* NbHfCS [P3m1, trigonal]: rev-vdW-DF2 (remark: doubtful: it includes the strain energy of another functional's geometry) relative energy E_rel (reference: P-6m2 ordering) 6.420 meV/atom
* HfZrSbAs [P3m1]: MS2 (remark: doubtful: it includes the strain energy of another functional's geometry) relative energy E_rel (reference: P-6m2 ordering) 0.784 meV/atom
* Cu2Ca2AsSb [Pmma, orthorhombic]: r²SCAN relative energy E_rel (reference: P-6m2 ordering) -7.432 meV/atom
* sodium silver gold telluride Na2AgAuTe2 [Ama2, orthorhombic]: GGA-PBEsol relative energy E_rel (reference: P-6m2 ordering) 4.607 meV/atom
* Ag-Au-In compound AgAuIn4 [Pmma, orthorhombic]: GGA-PBEsol (remark: doubtful: the cells may differ in a second way, such as a distortion that only some of them made, so their differences needn't come from the stated change) relative energy E_rel (reference: P-6m2 ordering) -4.790 meV/atom
* Mg4Pd2GaAl [P-6]: GGA-PBEsol relative energy E_rel (reference: P-6m2 ordering) -1.471 meV/atom
* Zr3CN2 [P63/mmc]: LAK (remark: doubtful: it includes the strain energy of another functional's geometry) relative energy E_rel (reference: P-6m2 ordering) -6.749 meV/atom
* La2S2HF [Pmmn, orthorhombic]: AM05 (remark: doubtful: it includes the strain energy of another functional's geometry) relative energy E_rel (reference: P-6m2 ordering) -4.470 meV/atom
* Ni3In2Bi [P6/mmm], P6/mmm order with 67% unlike pairs: MACE-MPA-0 (machine-learned potential) (remark: doubtful: a label or description may not fit the structure that was computed) relative energy E_rel (reference: P-6m2 ordering) -3.044 meV/atom
* La-Pt-Ni-Pd compound La2Pt8NiPd [P6/mmm, hexagonal]: HSE (remark: doubtful: it includes the strain energy of another functional's geometry) relative energy E_rel (reference: P-6m2 ordering) -18.02 meV/atom
* calcium silver gold arsenide Ca2AgAuAs2 [Amm2, orthorhombic]: MS1 (remark: doubtful: it includes the strain energy of another functional's geometry) relative energy E_rel (reference: P-6m2 ordering) 2.560 meV/atom
* Cs-Rb-K-Bi compound Cs4RbKBi2 [P-62m, hexagonal]: HSE relative energy E_rel (reference: P-6m2 ordering) -1.082 meV/atom
* Li2Ba2AsBi [Ama2, orthorhombic]: HSE relative energy E_rel (reference: P-6m2 ordering) -2.212 meV/atom